WC run on ordered Sn0.5Ge0.5 (P-6m2) finished: atomic volume = 29.2 Å3/atom
PBEsol run on CdHg2ZnTe4 (I-4), In substituting for Cd, 1 in 4 finished: substitution energy = 0.70 eV
HSE06@PBE run on akimotoite (MgSiO3), (11-20) facet, t_film = 9.4 Å finished: calculated energy gap = 5.59 eV [experiment: bulk MgSiO3 (enstatite, Pbca): band gap 8.8 eV (300 K, normal-incidence specular reflectance)]
HSE06 run on (010) TiSiN2O surface (Cc), t_film = 8.7 Å finished: calculated energy gap = 2.97 eV
PBE run on WTi3O8 (Cmmm), neutral O vacancy (site 2 of 3), 24-atom cell finished: total magnetic moment per cell = 3.313 μ_B, maximum atom-resolved spin moment = 0.351 μ_B
PBEsol run on (11-20) ordered ZnS0.4Te0.6 surface (R3m), t_film = 8.2 Å finished: ionization energy = 5.43 eV
PBEsol run on SrCaSnPbO6 (I-4) finished: theoretical density = 6.700 g/cc, nearest-neighbor distance averaged over all atoms = 2.159 Å, length of lattice vector a = 5.698 Å, unit-cell parameter c = 8.391 Å, mean nearest-neighbour (NN) distance of tin for a coordination number of 6 = 2.057 Å, mean nearest-neighbour (NN) distance of lead for a coordination number of 6 = 2.152 Å
MACE-MPA-0 (machine-learned potential) run on fcc Ru, neutral native Ru interstitial (Ru_i), 27-atom simulation cell, with respect to the elemental phases finished: formation energy = 6.78 eV
PBEsol run on Co5NiCu2 (P2/m) finished: atomic volume = 10.6 Å3/atom
SevenNet-l3i5+D3(BJ) (machine-learned potential) run on Li2TaNbO6 (R3) finished: atomic volume = 10.7 Å3/atom
PBE run on Ni, (11-20) surface slab, ~8 Å thick, outermost Ni replaced by Pd finished: net magnetization = 0.59 Bohr magnetons per atom
PET-MAD-S 1.6 (machine-learned potential) run on Ru2GeSi (P21) finished: ΔHf = -0.45 eV per atom